First-principles data

* copper aluminum telluride (CuAlTe2) (space group I-42d), Ag_Al, doped with 10% silver: hybrid DFT (HSE06) (remark: doubtful: the k-mesh, or the interpolation on it, may be too coarse) calculated widest DOS gap near the Fermi level EF 1.870 eV [measured: undoped CuAlTe2 (chalcopyrite, I-42d): band gap 2.06 eV (300 K)]
* Y3N2 (space group R-3m): r²SCAN-L density of states N(E) averaged over approximately EF ± 0.4 eV 0.611 states/eV per atom
* Pd2TlSe3 (space group P-3m1), Al_Tl, doped with 25% aluminum: DFT (r2SCAN) calculated E_LUMO − E_HOMO 0.000 eV
* BeCd2SeTe2 (space group Imm2), neutral V_Te (next to 2 Be and 2 Cd), 30-atom simulation cell: DFT (r2SCAN) average outward movement of the atoms coordinating the defect site -0.093 Å, largest atomic shift in the host crystal 0.841 Å
* Pd3Sn (space group I4/mmm), (100) surface, 4.1 Å film: SOGGA density of states N(E) averaged over approximately EF ± 0.2 eV 0.581 states/eV per atom
* Sr4Pd5Zn3 (space group P-6m2), In_Zn (site 2 of 2), on 1 of 9 sublattice sites: DFT (r2SCAN) lattice parameter along the a axis 4.438 Å, lattice parameter c 16.94 Å, mean dopant–neighbour distance over the 3 closest atoms 2.657 Å, change in average atomic volume 1.251 %
* Ti2NbMo5 (space group I4/mmm), neutral V_Mo (next to 2 Mo, 2 Nb and 4 Ti), 32-atom simulation cell: hybrid DFT (HSE06) density of states N(E) averaged over approximately EF ± 0.4 eV 0.851 states/eV per atom
* RbAlS2 (space group Ama2): DFT (r2SCAN) (remark: doubtful) reciprocal of the direction-averaged inverse hole effective mass 2.490 m0